First-principles data

tetragonal lanthanum aluminum germanide (LaAlGe) (I41md)
functional: r2SCAN
remark: doubtful
density of electronic states g(E) within roughly 0.2 eV on either side of the Fermi level: 0.135 states/eV per atom

tetragonal Fe-Cu-Al compound FeCu4Al5 (P4/mmm)
functional: PBEsol
density of electronic states g(E) within roughly 0.2 eV on either side of the Fermi level: 0.246 states/eV per atom
G_VRH: 58.94 GPa
E_VRH: 155.5 GPa
single-crystal elastic constant C11: 188.3 GPa
single-crystal elastic constant C12: 120.7 GPa
single-crystal elastic constant C13: 125.6 GPa

Cu, (111) film, about 10 Å thick
functional: r2SCAN
density of electronic states g(E) within roughly 0.2 eV on either side of the Fermi level: 0.308 states/eV per atom

orthorhombic Fe-Pt-Pd compound Fe2PtPd (Pmmm), (1 1 0) surface, 6.5 Å film
functional: PBEsol
density of electronic states g(E) within roughly 0.2 eV on either side of the Fermi level: 0.853 states/eV per atom
spin polarization around the Fermi energy: -66.70 %
largest local spin magnetic moment μ_spin: 3.058 μB

molybdenum (Mo), film, in (110) orientation,, about 9 Å thick, with W for the outermost Mo
functional: PBEsol
density of electronic states g(E) within roughly 0.2 eV on either side of the Fermi level: 0.747 states/eV per atom

rhombohedral Ni-Al compound Ni2Al5 (R-3m)
functional: revPBE
density of electronic states g(E) within roughly 0.2 eV on either side of the Fermi level: 0.374 states/eV per atom

hexagonal Ti-Ga compound Ti2Ga (P63/mmc), (10-10) surface, 11.6 Å film
functional: PBE
density of electronic states g(E) within roughly 0.2 eV on either side of the Fermi level: 1.488 states/eV per atom

wolfram (W), film, in (110) orientation,, about 9 Å thick, with Mo for the outermost W
functional: PBEsol
density of electronic states g(E) within roughly 0.2 eV on either side of the Fermi level: 0.901 states/eV per atom

V2CN (P4/mmm), (110) surface, 8.3 Å film
functional: r2SCAN
density of electronic states g(E) within roughly 0.2 eV on either side of the Fermi level: 0.776 states/eV per atom

tetragonal Fe-Co-Ni compound Fe2CoNi (P4/mmm)
functional: revPBE
density of electronic states g(E) within roughly 0.2 eV on either side of the Fermi level: 1.177 states/eV per atom
spin polarization around the Fermi energy: -73.63 %
largest local spin magnetic moment μ_spin: 2.863 μB

ThN, (001) film, about 13 Å thick
functional: LDA
density of electronic states g(E) within roughly 0.2 eV on either side of the Fermi level: 0.421 states/eV per atom

In, (110) film, about 10 Å thick, with Au for the outermost In
functional: PBEsol
density of electronic states g(E) within roughly 0.2 eV on either side of the Fermi level: 0.332 states/eV per atom

cobalt metal (Co), film, in (0001) orientation,, about 8 Å thick, with Fe for the outermost Co
functional: PBEsol
density of electronic states g(E) within roughly 0.2 eV on either side of the Fermi level: 1.259 states/eV per atom
spin polarization around the Fermi energy: -50.62 %
largest local spin magnetic moment μ_spin: 2.387 μB

lithium beryllium arsenide (LiBeAs), film, in (100) orientation,, about 9 Å thick (on the ordered crystal's own axes), with In for the outermost Li
functional: PBE
density of electronic states g(E) within roughly 0.2 eV on either side of the Fermi level: 0.173 states/eV per atom

orthorhombic ordered Hf0.5Ti0.5Si (Pmc21), (0 1 0) surface, 15.4 Å film
functional: LDA
density of electronic states g(E) within roughly 0.2 eV on either side of the Fermi level: 0.607 states/eV per atom

MnP-type iridium monosilicide, (0 0 1) surface, 6.3 Å film
functional: PBE
density of electronic states g(E) within roughly 0.2 eV on either side of the Fermi level: 0.388 states/eV per atom

rhombohedral nickel monoaluminide (NiAl) (R-3m), (10-10) surface, 6.2 Å film
functional: PBEsol
density of electronic states g(E) within roughly 0.2 eV on either side of the Fermi level: 0.620 states/eV per atom

tetragonal vanadium molybdenum carbide (VMoC) (I-4m2), (1 0 0) surface, 6.2 Å film
functional: r2SCAN
density of electronic states g(E) within roughly 0.2 eV on either side of the Fermi level: 0.842 states/eV per atom

CsCl-type ruthenium monoaluminide, (1 1 0) surface, 8.5 Å film
functional: r²SCAN+D3(BJ)+SOC
density of electronic states g(E) within roughly 0.2 eV on either side of the Fermi level: 0.816 states/eV per atom

cubic gold (Au) (Im-3m)
functional: PBE+D3
density of electronic states g(E) within roughly 0.2 eV on either side of the Fermi level: 0.279 states/eV per atom
⟨vF⟩: 14.18 10⁵ m/s

trigonal niobium vanadium carbide (NbVC) (P3m1), (11-20) surface, 6.0 Å film
functional: PBEsol
density of electronic states g(E) within roughly 0.2 eV on either side of the Fermi level: 0.959 states/eV per atom

orthorhombic Pd-Cu-Sn compound PdCuSn2 (Pnnm), (0 1 0) surface, 14.1 Å film
functional: PBE
remark: doubtful
density of electronic states g(E) within roughly 0.2 eV on either side of the Fermi level: 0.514 states/eV per atom

orthorhombic ordered Hf0.2Ti0.8N (Immm), (0 0 1) surface, 7.6 Å film
functional: PBE
density of electronic states g(E) within roughly 0.2 eV on either side of the Fermi level: 0.546 states/eV per atom

Ca2PtZn (Amm2), (010) surface, 8.4 Å film
functional: PBE
density of electronic states g(E) within roughly 0.2 eV on either side of the Fermi level: 0.534 states/eV per atom

δ-tungsten mononitride
functional: PBEsol
density of electronic states g(E) within roughly 0.2 eV on either side of the Fermi level: 0.499 states/eV per atom
⟨vF⟩: 7.244 10⁵ m/s

tetragonal ordered Zr0.5Ti0.5N (P4/mmm), (1 1 0) surface, 8.9 Å film
functional: PBE
density of electronic states g(E) within roughly 0.2 eV on either side of the Fermi level: 0.501 states/eV per atom

tetragonal ordered CdS0.5Se0.5 (P4/mmm), (1 1 0) surface, 8.3 Å film
functional: LDA
remark: doubtful
density of electronic states g(E) within roughly 0.2 eV on either side of the Fermi level: 0.132 states/eV per atom

tetragonal Sc-Zn compound ScZn2 (I41/amd), (0 0 1) surface, 17.7 Å film
functional: PBE
density of electronic states g(E) within roughly 0.2 eV on either side of the Fermi level: 0.742 states/eV per atom

Bi2Pd (I4/mmm), (100) surface, 5.0 Å film
functional: PBE
density of electronic states g(E) within roughly 0.2 eV on either side of the Fermi level: 0.578 states/eV per atom

tetragonal niobium titanium oxide (NbTiO4) (I-4m2), (1 0 0) surface, 5.9 Å film
functional: PBE
density of electronic states g(E) within roughly 0.2 eV on either side of the Fermi level: 0.370 states/eV per atom
largest local spin magnetic moment μ_spin: 0.002 μB

monoclinic Mn-Fe-Co compound Mn2Fe2Co (C2/m)
functional: WC
density of electronic states g(E) within roughly 0.2 eV on either side of the Fermi level: 1.294 states/eV per atom
spin polarization around the Fermi energy: 18.62 %
largest local spin magnetic moment μ_spin: 2.293 μB

Sc-Ag compound ScAg, film, in (110) orientation,, about 10 Å thick
functional: PBEsol
density of electronic states g(E) within roughly 0.2 eV on either side of the Fermi level: 1.081 states/eV per atom